Calculated properties

compound & symmetry & system & theory & remark & result \\
\hline
TaW3 & P4/mmm & - & HSE06 & - & density of states N(E) averaged over approximately E$_F$ ± 0.2 eV 0.292 states/eV per atom; mean carrier speed at the Fermi energy 8.695 10⁵ m/s \\
TiTa$_2$Al$_4$ & I4/mmm & - & r2SCAN & doubtful: the average over energy may be far from the value at the Fermi level itself, and can even change the other way & density of states N(E) averaged over approximately E$_F$ ± 0.2 eV 0.366 states/eV per atom \\
In$_3$GaP$_2$Sb$_2$ & C2/m & fixed In$_3$GaAs$_2$Sb$_2$ cell & HSE06 & - & density of states N(E) averaged over approximately E$_F$ ± 0.2 eV 0.373 states/eV per atom \\
NiZn3 & I4/mmm & - & r2SCAN & - & density of states N(E) averaged over approximately E$_F$ ± 0.2 eV 0.268 states/eV per atom; mean carrier speed at the Fermi energy 8.299 10⁵ m/s; unscreened plasma energy averaged over polarisation directions 6.392 eV; in-plane Drude plasma frequency 6.976 eV; Drude plasma energy ħω_p along the c axis 5.026 eV; ρ × λ (directional average) 10.65 10⁻¹⁶ Ω m² \\
YLuCuO$_2$ & I4mm & - & PBEsol & - & density of states N(E) averaged over approximately E$_F$ ± 0.2 eV 0.213 states/eV per atom; G$_{Hill}$ 30.92 GPa; E$_{VRH}$ 82.76 GPa; elastic stiffness coefficient c$_{11}$ 151.1 GPa; elastic stiffness coefficient c$_{12}$ 77.62 GPa; elastic stiffness coefficient c$_{13}$ 44.32 GPa \\
ordered ScGa$_{0.5}$Al$_{0.5}$ & Pmma & - & r2SCAN & - & density of states N(E) averaged over approximately E$_F$ ± 0.2 eV 0.409 states/eV per atom \\
Ga$_2$AlAs$_3$ & P$\bar{3}$m1 & fixed In$_2$AlAs$_3$ cell & PBEsol & - & density of states N(E) averaged over approximately E$_F$ ± 0.2 eV 0.585 states/eV per atom; unscreened plasma energy averaged over polarisation directions 6.691 eV; in-plane Drude plasma frequency 6.684 eV; Drude plasma energy ħω_p along the c axis 6.705 eV; ρ × λ (directional average) 9.186 10⁻¹⁶ Ω m²; product of resistivity and electron mean free path in the ab plane 9.149 10⁻¹⁶ Ω m² \\
AgCdBi & C2/m & on the lattice of AgZnBi & N12 & doubtful & density of states N(E) averaged over approximately E$_F$ ± 0.2 eV 0.240 states/eV per atom \\
MnSnAl & P42/mmc & - & HSE12s & - & density of states N(E) averaged over approximately E$_F$ ± 0.2 eV 0.369 states/eV per atom; spin polarization near the Fermi level 0.78 %; highest spin moment of any atom 4.289 μB \\
BaAgZnGa2 & I-4m2 & - & r2SCAN & - & density of states N(E) averaged over approximately E$_F$ ± 0.2 eV 0.504 states/eV per atom; unscreened plasma energy averaged over polarisation directions 4.796 eV; in-plane Drude plasma frequency 4.494 eV; Drude plasma energy ħω_p along the c axis 5.349 eV; ρ × λ (directional average) 15.83 10⁻¹⁶ Ω m²; product of resistivity and electron mean free path in the ab plane 16.02 10⁻¹⁶ Ω m² \\
Ta$_3$MoC$_4$ & Pmmm & - & r2SCAN & - & density of states N(E) averaged over approximately E$_F$ ± 0.2 eV 0.384 states/eV per atom \\
TiNbMoRu & F$\bar{4}$3m & - & LDA & - & density of states N(E) averaged over approximately E$_F$ ± 0.2 eV 0.775 states/eV per atom; mean carrier speed at the Fermi energy 4.079 10⁵ m/s \\
ScRhGe & P$\bar{6}$2m & - & TASK & - & density of states N(E) averaged over approximately E$_F$ ± 0.2 eV 0.328 states/eV per atom \\
Fe$_2$CoGe & P4/mmm & ε$_{biax}$ = +1% in the (100) plane, all other strains zero & PBEsol & - & density of states N(E) averaged over approximately E$_F$ ± 0.2 eV 0.864 states/eV per atom; mean carrier speed at the Fermi energy 1.909 10⁵ m/s; spin polarization near the Fermi level -62.49 %; highest spin moment of any atom 2.304 μB; E(ε) − E(0) 2.940 meV atom⁻¹; ⟨σ$_∥$⟩ (tension positive) 4.105 GPa \\
Ti2IrAg & P4/mmm & - & r2SCAN & - & density of states N(E) averaged over approximately E$_F$ ± 0.2 eV 0.860 states/eV per atom; mean carrier speed at the Fermi energy 2.983 10⁵ m/s \\
NbCu$_3$ & P4/mmm & - & rSCAN & - & density of states N(E) averaged over approximately E$_F$ ± 0.2 eV 0.500 states/eV per atom; mean carrier speed at the Fermi energy 5.464 10⁵ m/s \\